- cubic Cu (Fm-3m, cubic), pair of substitutional molybdenum (replacing copper) and interstitial hydrogen atoms, separated by 4.04 Å, 1 host atom adjacent to both, 6 Cu around H, 108-site supercell: r2SCAN d_min(H-Cu) 1.81 angstrom